Crystal  System  Theory  Remark  Result
Ge vacancy near the interface of SiO2 on relaxed Si0.75Ge0.25(001)  7.9 Å from interface 1 on the Si0.75Ge0.25 side, at a site with 1 Ge and 3 Si nearest neighbours  HSE06  one site in one model; this method missed its lab check  E(+1/0) − E_V, with E_V of Si0.75Ge0.25 0.07 eV; depth of the (+1/0) level below the Si0.75Ge0.25 conduction band minimum 0.94 eV; +1/0 trap level above the valence band edge of amorphous SiO2 4.24 eV; E_C − E_t (+1/0, a-SiO2) 3.23 eV; E(0/-1) − E_V, with E_V of Si0.75Ge0.25 0.39 eV; depth of the (0/-1) level below the Si0.75Ge0.25 conduction band minimum 0.62 eV
threefold-coordinated Si atom (neighbors Ge, O and Si) with S added near the interface of HfO2/SiO2 on Si0.75Ge0.25(001) biaxially strained to match Si  0.6 Å below interface 1 on the Si0.75Ge0.25 side, top SiO2/Si0.75Ge0.25(001) interface  TASK  one site in one model; a metastable level in HSE06; a lower structure may be missing; the passivant also bonds to other atoms; the defect moves or rebonds away from this site; the same calculation in HSE06 missed its lab check  E(+1/0) − E_V, with E_V of Si0.75Ge0.25 0.12 eV